[DFT (r2SCAN)] low-density non-crystalline InGaZnO4 (mass density 5.24 g/cm³), O atom (bonded to 1 In and 2 Zn; 3.86 Å from the defect) at an O vacancy holding one H (charge +1; as H on metal; the missing O was bonded to 1 In, 1 Ga and 1 Zn; nearest metals In at 2.1 Å, Zn at 2.4 Å, Ga at 3.3 Å, In at 3.5 Å and Zn at 3.7 Å) (remark: not checked against measurements; a learned potential made the glass; includes a lasting rearrangement of the glass; without the cell's charged background, about 0.2 eV higher per unit of positive charge; with the core hole its sign may differ): O 1s binding energy shift without final-state effects, relative to the O average in the defect-free film = -0.62 eV, initial-state O 1s core-level binding energy shift relative to the same atom in the defect-free structure = -0.05 eV